Formula, Space group, System, Functional, Result
Mo1 Ni1, "R-3m, no. 166", -, GGA-PBE, electronic DOS in a window of about ±0.2 eV centered on the Fermi energy 1.215 states/eV per atom; avg. Fermi velocity v_F 4.190 10⁵ m/s
Co3 Fe4 Mn1, "Cmmm, no. 65", -, GGA-PBEsol, electronic DOS in a window of about ±0.2 eV centered on the Fermi energy 0.647 states/eV per atom; near-E_F spin polarization 5.64 %; largest on-site spin moment 2.636 Bohr magnetons
Hf3 Mo1 N2, "Amm2, no. 38", lattice parameters set to Hf3ZrN2 values, GGA-PBE, electronic DOS in a window of about ±0.2 eV centered on the Fermi energy 0.544 states/eV per atom
MnP-type PdSi, Pnma, -, r²SCAN, electronic DOS in a window of about ±0.2 eV centered on the Fermi energy 0.267 states/eV per atom
Al3 Gd1 Ni1, "I4mm, no. 107", -, GGA-PBEsol, electronic DOS in a window of about ±0.2 eV centered on the Fermi energy 0.501 states/eV per atom; near-E_F spin polarization -11.07 %; largest on-site spin moment 6.833 Bohr magnetons
CaCu5-type YCo5, -, -2.25% [0001] uniaxial strain, LDA, electronic DOS in a window of about ±0.2 eV centered on the Fermi energy 1.788 states/eV per atom; near-E_F spin polarization -60.65 %
S6 Sn2 Ta1, "P-3m1, no. 164", under 3 GPa, rev-vdW-DF2, electronic DOS in a window of about ±0.2 eV centered on the Fermi energy 0.225 states/eV per atom
MoReSe4, P-6m2, -, r²SCAN, electronic DOS in a window of about ±0.2 eV centered on the Fermi energy 0.602 states/eV per atom
bcc lanthanum metal, -, -, GGA-PBEsol, electronic DOS in a window of about ±0.2 eV centered on the Fermi energy 2.812 states/eV per atom; avg. Fermi velocity v_F 3.083 10⁵ m/s
Pd4GeSi3, R3, -, TPSS, electronic DOS in a window of about ±0.2 eV centered on the Fermi energy 0.302 states/eV per atom
NbSnO4, Cmmm, at 3 GPa, r2SCAN+rVV10, electronic DOS in a window of about ±0.2 eV centered on the Fermi energy 0.235 states/eV per atom
Co1 Cs2 I6 Mn1, "P-3m1, no. 164", -, GGA-PBE, electronic DOS in a window of about ±0.2 eV centered on the Fermi energy 0.633 states/eV per atom; near-E_F spin polarization 98.71 %; largest on-site spin moment 4.253 Bohr magnetons